First-principles data

crystal & space group & case & method & remark & transition level above valence band (+2/+1) [eV] & transition level below conduction band (+2/+1) [eV] & transition level above valence band (+1/0) [eV] & transition level below conduction band (+1/0) [eV] \\
\hline
Ga5As3S3 & Pmm2 & As on Ga's site, site 1a at 0 0 0 & r2SCAN with HSE06 band edges & further charges may be stable & 0.38 & 1.33 & 0.87 & 0.84 \\